Simulation summary

According to PBEsol ΔSCF on r2SCAN+rVV10 geometries, a Si atom (bonded to 3 H and Si) of intact adsorbed Si2H6 on pristine monoclinic HfO2(-111) (adsorbed at a surface density of 0.76 × 10¹⁴ per cm²) (remark: its lab check passed, but had no case like this; at best metastable, as a reacted form is lower) has a Si 2p3/2 BE (vs. E_vac of the adsorbate-free surface, one-point calibration to experiment) of 104.90 eV.

According to DFT (PBEsol), the band of the antisymmetric Sn-N stretch of N bonded to two C and Sn (mixed with the skeletal bend at N bonded to two C and Sn; 2 modes per cell) at the reacting site after the step O-SiMe3* + Sn(NMe2)4 → O-Sn(NMe2)3* + SiMe3(NMe2) (earlier: SiMe3(NMe2) binds at O-H and loses NMe2 as HNMe2) on α-cristobalite SiO2(101) with 4.9 single silanols per nm² (1.6 nm² cell) (remark: not checked against measurements; the product may have lower forms) has an infrared intensity I⊥ (per cell, field perpendicular to the surface plane) of 6.7 km/mol.

At the RPBE//rev-vdW-DF2 level, cleavage of CO2* into CO* and O* on NiSi(111) with Ni/Si termination and 8.6 preadsorbed CO per nm² (slab cell with a surface area of 1.16 nm²) (remark: any barrier to entering the layer is left out) shows a transition-state energy relative to the gas-phase reactant of 0.98 eV.

According to LAK with a full core hole on r2SCAN geometries, the mean spectrum of 8 random O atoms in non-crystalline In–Ga–Zn oxide with [In]:[Ga]:[Zn] = 1:3:2 (sample 5, generated by quenching, no defect introduced, smeared by 1 eV, energy axis anchored to the peak position measured for ZnO) (remark: such values missed their lab check; a learned potential made the glass) has an O K-edge XANES onset energy at σ = 0.25 Mb of 532.13 eV, an O K-edge XAS centroid (528–548 eV) of 538.60 eV and an O K-edge XAS peak position (only peak) of 534.4 eV.

At the r2SCAN meta-GGA level, lanthanum-site yttrium complexed with a hydrogen interstitial in hexagonal La2O3 (No. 164) (charge +1, C1 symmetry, atom: the defect's H, with 1 O, 1 Y and 2 La as neighbours) shows a largest wavenumber from the one-atom partial Hessian (rest of the lattice frozen) of 3275 cm-1, a ν̃_E (intermediate-stiffness axis, all other atoms fixed) of 1135 cm-1 and an Einstein-oscillator wavenumber ν̃_E for one atom vibrating along its axis of smallest force constant in an otherwise rigid lattice of 640 cm-1.

According to transition-state theory on r2SCAN+rVV10 with RPBE's prefactor, a single Ag adatom on Ni(111) under 1.5% of biaxial tension (remark: not checked against measurements; only a scale, as the barrier is under 3 kT) has a site-to-site jump frequency per path along the easiest direction at 25 °C of 9e+10 s⁻¹, a site-to-site jump frequency per path along the easiest direction at 100 °C of 1.5e+11 s⁻¹, a site-to-site jump frequency per path along the easiest direction at 250 °C of 2.6e+11 s⁻¹ and a site-to-site jump frequency per path along the easiest direction at 400 °C of 3.5e+11 s⁻¹.

According to r2SCAN+rVV10, the band of the skeletal bend at Mo bonded to Cl and five O (mixed with the antisymmetric Zr-O stretch of O bonded to Mo and two Zr; one mode per cell) at the reacting site after the step O-H* + MoO2Cl2 → O-MoO2Cl* + HCl on hydroxylated monoclinic ZrO2(001), with 7.5 bridging OH per nm² (1.1 nm² cell) (remark: not checked against measurements; the product may have lower forms; less sure, as it couples to atoms that were held) has an infrared intensity I⊥ (per cell, field perpendicular to the surface plane) of 11 km/mol.

According to r2SCAN molecular dynamics, a PKA on the N sublattice of N2OSi2 (sinoite (c < b < a), bonded to 3 Si, 200-atom model, 0 K, kick ~3° from [001], 63° from aiming at a bonded neighbour, trajectory line 0.2 Å from the N atom 4.8 Å ahead) (remark: this method missed its lab check in oxides) has an Ed (any lasting lattice damage) of 59.0 eV and a displacement threshold energy Ed for creating a Frenkel pair of any atom of 59.0 eV.

According to r2SCAN+rVV10, the band of the symmetric Ru-F stretch of F bonded to three Ru (one mode per cell) at the reacting site after the step WF6 → WF5* + F* on clean Ru(0001) (1.0 nm² per periodic cell) (remark: the product may have lower forms) has a ⟨d⟩ of the stretching bonds of 2.245 angstrom and an interatomic force constant along the bond axis, from the Cartesian Hessian of 2.3 eV/Å².

At the harmonic transition-state theory on RPBE//rev-vdW-DF2 level, the reaction Hf(N(CH3)2)4(NH2)* → Hf(N(CH3)2)3(NH2)* + N(CH3)2* on Hf/N-terminated HfN(100) shows a log10 of the forward rate coefficient in s⁻¹ at 200 °C of 8.1, a log10 of the forward rate coefficient in s⁻¹ at 300 °C of 9.1, a log10 of the forward rate coefficient in s⁻¹ at 400 °C of 9.7 and a log10(k_rev/s⁻¹) at 300 °C, per site at unit coverages of -1.6.

According to HSE06 hybrid DFT, aluminum-site gallium complexed with an oxygen monovacancy in corundum (Al2O3) (charge -1, spin 1/2, about C1 symmetry, nucleus: O with 4 Al at 1.85 to 2.01 Å, 2.95 Å from the atom with the most spin) has a local p-channel spin population (PAW-sphere projection) of 0.016 electrons.

According to rev-vdW-DF2, the band of the rock of SiH2 bonded to Cl and Ge (one mode per cell) at the reacting site after the step SiH3Cl(g) → SiH2Cl* + H* (at neighbouring atoms of two dimers in one row (bare Si and bare Ge)) on clean Si(001)-2×1 (2.4 nm² cell) (remark: the product may have lower forms) has a band position (harmonic approximation) of 455 cm-1.

According to LAK with a full core hole on r2SCAN geometries, an O atom (neighbours Ga at 1.82 Å (which has 4 O), Zn at 2.01 Å (4 O), In at 2.28 Å (5 O), In at 2.46 Å (6 O); 3.28 Å from the defect) at an O vacancy (charge +2; the missing O was bonded to 3 In; nearest metals In at 2.3 Å, In at 2.4 Å, In at 2.5 Å, Zn at 3.2 Å and In at 3.4 Å) in non-crystalline In–Ga–Zn oxide with [In]:[Ga]:[Zn] = 2:1:2 (remark: such values missed their lab check; a learned potential made the glass; includes a lasting rearrangement of the glass) has a shift in the O K-edge absorption threshold with respect to the same atom without the defect of -0.10 eV and a change in oxygen K-edge X-ray absorption centroid energy from that of the same atom without the defect of -0.33 eV.

According to RPBE, C diffusion along the Σ17 (410)[001] symmetric tilt grain boundary in fcc Cu (remark: the same calculation in r2SCAN missed its lab check) has an interstitial C Em ∥ [001] of 0.63 eV and an interstitial C Em ∥ [1-40] of 1.25 eV.

At the DD-r2SCAN level, hafnium-site silicon in ordered Hf0.5Zr0.5O2 (No. 7) (net magnetization 1 μB (q = +1), 0 μB (q = 0)) (remark: it has rearranged away from the named sites; from an extrapolated curve; such values missed their lab check) shows a Franck–Condon relaxation energy in charge state +1 after a vertical transition from charge state 0 of 1.45 eV and a mean number of phonons emitted (Huang–Rhys factor) on relaxing in charge state +1 from the charge 0 geometry of 43.

According to LC-ωPBE-D3(BJ)/SMD//B3LYP-D4, NH3-mediated Ge–Si bond hydrolysis in GeH(OH)2–SiH3 (SiGe cluster model) in water (associative pathway, 3 additional explicit waters, etchant concentration 1 mol/L) (remark: this method missed its lab check; ωB97M-V's barriers for Ge and SiGe are far above those from measured etch rates) has a ΔG‡(25 °C, largest rise from reactants or any earlier minimum) of 131.9 kJ/mol and a log10(k_Eyring/s⁻¹) per bond at 25 °C with 1 mol/L etchant of -10.3.

At the r2SCAN on HSE06 geometries level, gallium-site lithium complexed with an oxygen monovacancy in β-Ga2O3 (No. 12) (charge -1, spin 1/2, on the O site with 3 Ga at a mean 1.91 Å and the Ga site with 6 O at a mean 2.00 Å, about C1 symmetry, nucleus: O with 3 Ga at 1.84 to 1.95 Å, 3.53 Å from the atom with the most spin) (remark: this charge is never the stable one; in a test radical the isotropic part was over 25% off the all-electron value) shows an isotropic part of the ¹⁷O hyperfine tensor of -13.2 MHz and an electron–nuclear dipolar coupling constant T for ¹⁷O (A∥ = A_iso + 2T) of -2.54 MHz.

According to r2SCAN meta-GGA, an In atom (bonded to 5 O; to 6 O without the defect; 2.35 Å from the defect) at an O vacancy with one H 3.6 Å away (charge -1; as H on metal; the missing O was bonded to 1 In and 3 Zn; the metals nearest to the vacant site are In at 2.0 Å, Zn at 2.1 Å, In at 2.4 Å, In at 2.6 Å and Zn at 3.1 Å) in amorphous In-Zn-O with In:Zn = 1:1 (remark: not checked against measurements; a learned potential made the glass; it may ionize in a larger cell; metals trap two of the electrons, and in HSE06 such forms are almost never as stable as charge +1; without the cell's charged background, about 0.2 eV higher per unit of positive charge; with the core hole its sign may differ) has an initial-state In 1s core-level binding energy shift relative to the In average in the defect-free film of -0.02 eV and an initial-state contribution to the In 1s binding energy shift, referenced to the same atom with no defect present of 0.35 eV.

At the ωB97M-V/SMD//B3LYP-D4 level, the SiF3-SiH(SiH3)2 + HO2⁻ intermediate of aqueous Si-Si bond oxidation (cluster model of silicon) (3 further explicit waters, etchant at 1 mol/L, multistep oxidation; at this point: adduct) shows a Wiberg bond order between the central Si and the leaving Si of 0.83, an intrinsic atomic orbital partial charge on the central silicon atom of 1.67 e, a leaving Si atom charge (IAO) of -0.10 e and a new-bond Si–O Wiberg index of 0.56.

According to r2SCAN + transition-state theory with a kT/h prefactor, a Si dangling bond (backed by two Si and one Ge, a centre of the Pb family) near the interface of SiO2 on Si0.5Ge0.5(001) with the in-plane lattice parameter of the Si0.5Ge0.5 fixed to that of Si (0.9 Å into the Si0.5Ge0.5 from interface 1, total charge 0, reaction: Si-H + H2O → Si-OH + H2) (remark: one path at one site in one model; the reactants have a lower arrangement; not checked against measurements) has a log10 of the forward rate constant (s⁻¹) from the ZPE-corrected barrier at 125 °C of -2.5 and a log10 of the forward rate constant (s⁻¹) from the ZPE-corrected barrier at 400 °C of 4.0.

According to harmonic transition-state theory on optB88-vdW//rev-vdW-DF2, the elementary step *CH3CH2CH2CH3 → *CH3CH2CH2CH2 + *H on the Si/Ti-terminated (131) facet of TiSi2 (C54 structure, a < b < c) (remark: the same calculation in rev-vdW-DF2 missed its lab check on barriers; the barrier may be too low, as DFT didn't follow the whole path) has a log10 of the forward rate coefficient in s⁻¹ at 200 °C of 5.2, a log10 of the forward rate coefficient in s⁻¹ at 300 °C of 6.5, a log10 of the forward rate coefficient in s⁻¹ at 400 °C of 7.4, a log10(k_rev/s⁻¹) at 300 °C, per site at unit coverages of 8.2 and a log10 of the reactive sticking coefficient at 300 °C of -3.5.

At the r2SCAN + Landauer transport level, Σ3 (111)[1-10] symmetric tilt grain boundary of CsCl-structured NiAl with substitutional Ag on Ni sites (solute coverage 1.76 atoms/nm²) (remark: this method missed its lab check on pure metals' clean boundaries; may not be converged) shows an impurity-induced excess boundary resistance (resistance × area) of 0.060 fΩ m², a RA product of 0.760 fΩ m², a mean electron reflection probability of 45.1 % and a specific Landauer conductance (per unit area) of 0.5934 ×10¹⁵ S/m².

At the PBEsol on r2SCAN geometries level, Mo migration by the vacancy mechanism in Nb4N3 (I4/mmm) (on Nb's site, paired with a vacancy of Nb, rich limits set by the pure elements or spontaneous vacancies, ignoring other compounds) (remark: the same calculation in r2SCAN missed its lab check; diffusion in real samples may be far faster) shows a diffusion activation energy at the equilibrium vacancy concentration under Nb-rich conditions of 5.73 eV and a diffusion activation energy at the equilibrium vacancy concentration under N-rich conditions of 3.70 eV.

According to HSE06 ΔSCF on r2SCAN+rVV10 geometries, a W atom (in a molecule with no bond to the surface; bonded to 6 C) of intact adsorbed W(CO)6 on amorphous InGaZnO4 with 6.9 OH per nm² (coverage 0.86 per nm²) (remark: its lab check passed, but had no case like this; one small patch, and a learned potential made the glass; the surface is metastable, as it has a lower form; its calibration, in a metal, may not carry over; less sure for a transition metal in a compound) has a W 4f7/2 BE (vs. E_vac of the adsorbate-free surface, one-point calibration to experiment) of 36.68 eV.